Simulation summary

With r²SCAN, we obtain for interstitial O at the metastable form of the coincidence interface of NiAl(110) with N-terminated wurtzite AlN(000-1) (solute at its lowest-energy site, one per 0.93 nm², with AlN strained 3.7% and -2.7% to fit a 8:11 surface-cell match at 12.4° rotation) (remark: an idealized interface, with no sites tried inside the AlN; the clean interface may be only metastable) a shortest O-Al distance from the solute of 1.83 Å, a shortest O-Ni distance from the solute of 2.04 Å, a Bader charge of the O solute of -1.74 e and a Voronoi volume of the O solute of 10.1 Å³.
With r²SCAN, we obtain for O at the Mo/α-Al2O3 coincidence phase boundary, (110) plane of Mo against the Al-terminated (0001) plane of α-Al2O3 (solute at its lowest-energy site, one per 0.77 nm², with Al2O3 strained 2.4% and -3.9% to fit a 11:4 surface-cell match at 7.1° rotation) (remark: an idealized interface, with no sites tried inside the Al2O3) a shortest O-Al distance from the solute of 1.81 Å, a shortest O-Mo distance from the solute of 2.04 Å, a Bader charge of the O solute of -1.39 e and a Voronoi volume of the O solute of 13.3 Å³.
With r²SCAN, we obtain for interstitial O at the Σ3 (112)[1-10] symmetric tilt grain boundary in CsCl-type RuAl (most stable site, one solute atom per 0.87 nm²) (remark: the host has moments that may be an artifact) a shortest O-Al distance from the solute of 1.80 Å, a shortest O-Ru distance from the solute of 2.21 Å, a Bader charge of the O solute of -1.51 e and a Voronoi volume of the O solute of 9.0 Å³.
With r²SCAN, we obtain for O_i at the Al3Sc(111)/Ru(0001) CSL interface (most stable solute site, one solute atom every 0.87 nm², 3:13 match of surface cells, rotated 16.1°, Ru strained 2.7% and 2.7% in-plane) (remark: an idealized interface, with no sites tried inside the Ru) a shortest O-Al distance from the solute of 1.82 Å, a shortest O-Sc distance from the solute of 2.11 Å and a Voronoi volume of the O solute of 10.5 Å³.